First-principles data

Q: What does CCSD(T)//ωB97X-D3(BJ) give for the gas-phase EI fragmentation BClI + e⁻ → [BCl]⁺ + I + 2e⁻ (remark: not checked against measurements)?
A: The thermochemical threshold energy at 0 K is 11.69 eV.